Crystal	Space group	Case	experiment	Theory	Computed widest band gap in the vicinity of the Fermi level [eV]	Computed energy gap between occupied and unoccupied states [eV]
monoclinic Ga₃In₅P₆As₂	No. 6	neutral P vacancy (VP) (site 5 of 6), 32-atom cell	-	hybrid DFT (HSE06)	0.343	0.000
wurtzite ZnSe	P63mc	-	band gap = 2.79 eV (wurtzite, 300 K, direct)	r2SCAN+D3(BJ)	1.918	1.918